Q: What does PET-OMAD-S (machine-learned potential) give for CaZnGa3 (I-4m2)?
A: The bulk modulus is 58 GPa.

Task: estimate the DFT (PBEsol) result for Co2Cu2In2BiSb (Pm, No. 6).
Answer: bulk modulus 111 GPa

Task: estimate the DFT (r2SCAN) result for CaPb2SnTeS3 (Pm, No. 6).
Answer: bulk modulus 42 GPa

Task: estimate the PET-OMat-S (machine-learned potential) result for VCrFe10Pd4 (Cmmm) (remark: doubtful: it relaxed to a cell whose proportions differ from the given one's by over 8%).
Answer: bulk modulus 136 GPa

Task: estimate the PET-OMat-S (machine-learned potential) result for Ti2CoNiGe2 (Pmc2_1, No. 26).
Answer: bulk modulus 155 GPa

Task: estimate the MACE-MPA-0 (machine-learned potential) result for Y2PdGa (Fm-3m, No. 225).
Answer: bulk modulus 75 GPa

Task: estimate the MACE-MPA-0 (machine-learned potential) result for AlTaNbW5 (Pm, No. 6).
Answer: bulk modulus 278 GPa

Q: What does DFT (r2SCAN) give for Al3GaP3Sb (Amm2)?
A: The bulk modulus is 79 GPa.